First-principles data

Within DFT (r2SCAN), diffusion of the Si vacancy along the coincidence interface of tetragonal MoSi2(110) with β-Si3N4(0001) (3:1 lattice match, 29.9° rotation, strains of 3.1% and 2.8% in Si3N4) (remark: this method missed its lab check; an idealized interface) is found to have a migration barrier in the easiest direction minus the bulk's, plus the segregation energy of 0.46 eV.